Task: estimate the PBE result for Y2Sc3InN6 (Cm) ((001)-plane biaxial strain: -2.4%).
Answer: longest distance from Sc to its first shell of neighbours 2.308 Å and strain normal to the (001) plane 1.386 %

Q: What does PBE+D3(BJ) give for ScNbS4 (P2/m) ((100)-plane biaxial strain: +1.5%)?
A: The longest distance from Sc to its first shell of neighbours is 2.580 Å and the strain normal to the (100) plane is -0.577 %.

Q: What does PBEsol give for ScRh6C2S2 (Pm) ((100)-plane biaxial strain: +2%)?
A: The longest distance from Sc to its first shell of neighbours is 2.552 Å and the strain normal to the (100) plane is -3.150 %.

Q: What does LDA give for Sc2ZrAs2Se2 (Pmmm) ((001)-plane biaxial strain: +1%)?
A: The longest distance from Sc to its first shell of neighbours is 2.673 Å and the strain normal to the (001) plane is -0.258 %.

Q: What does PBEsol give for thortveitite (Sc2Si2O7) ((001)-plane biaxial strain: -1%)?
A: The longest distance from Sc to its first shell of neighbours is 2.160 Å and the strain normal to the (001) plane is 1.025 %.

Task: estimate the PBE result for orthorhombic GdScO3.
Answer: longest distance from Sc to its first shell of neighbours 2.141 Å

Q: What does r2SCAN give for YScAlN3 (Imm2) ((001)-plane biaxial strain: +1.2%)?
A: The longest distance from Sc to its first shell of neighbours is 2.365 Å and the strain normal to the (001) plane is -0.523 %.

Task: estimate the PBE result for ScInN2 (C2/m) (uniaxial [001] strain of -1.2%).
Answer: longest distance from Sc to its first shell of neighbours 2.306 Å and mean transverse strain 0.299 %

Q: What does PBE give for KScCd2F8 (Cm) (uniaxial [010] strain of -0.75%)?
A: The longest distance from Sc to its first shell of neighbours is 2.072 Å.

Q: What does PBEsol give for ScPb2TaO6 (Amm2) (+1.2% biaxial strain in the (010) plane)?
A: The longest distance from Sc to its first shell of neighbours is 2.163 Å and the strain normal to the (010) plane is -0.788 %.

Task: estimate the PBE result for ScPb2NbO6 (Amm2).
Answer: longest distance from Sc to its first shell of neighbours 2.200 Å

Q: What does PBE give for Sc2PbS4 (Pnma) (uniaxial [001] strain of +2%)?
A: The longest distance from Sc to its first shell of neighbours is 2.662 Å and the mean transverse strain is -0.654 %.

Task: estimate the PBEsol result for ScTaO4 (Cmmm) ((001)-plane biaxial strain: +1.6%).
Answer: longest distance from Sc to its first shell of neighbours 2.185 Å and strain normal to the (001) plane -0.877 %

Task: estimate the PBE result for Sc7InN8 (C2/m) (uniaxial [010] strain of +0.75%).
Answer: longest distance from Sc to its first shell of neighbours 2.288 Å and mean transverse strain -0.177 %

Task: estimate the PBEsol result for Y2Sc5N7 (Immm).
Answer: longest distance from Sc to its first shell of neighbours 2.325 Å

Q: What does PBEsol give for YScTa2O8 (P2) ((001)-plane biaxial strain: +0.5%)?
A: The longest distance from Sc to its first shell of neighbours is 2.201 Å and the strain normal to the (001) plane is -0.363 %.